compound  symmetry  system  theory  result
trigonal Cd₈Se₅Te₃  #156  ε_biax = -1% in the (0001) plane  GGA-PBEsol  a 4.370 Å; lattice parameter c 29.10 Å; theoretical density 5.786 g cm⁻³; mean NN distance 2.670 Å; shortest bond length from Te to its first coordination sphere 2.758 Å; longest Te bond length in the first coordination shell 2.811 Å
hexagonal Ge₃P₄  #176  -  PET-MAD-S 1.6 (machine-learned potential)  ΔEf 0.26 eV/atom
tetragonal LaNi₂SnGe  #107  -  PET-OMat-S (machine-learned potential)  ΔEf -0.59 eV/atom
Nb2S3Se  P-3m1  -  PBE+D3(BJ)  average volume per atom 19.3 Å3/atom
monoclinic Al₂W₃  #12  -  PET-OMat-S (machine-learned potential)  average volume per atom 15.7 Å3/atom
Os2Fe3C  P41212  -  GGA-PBE  average volume per atom 11.5 Å3/atom
hexagonal yttrium nitride  #187  -  GGA-PBEsol  E − E_rocksalt 473.4 meV atom⁻¹
tetragonal Sr₂TiNbO₆  #87  -  AM05  calculated bandgap 0.00 eV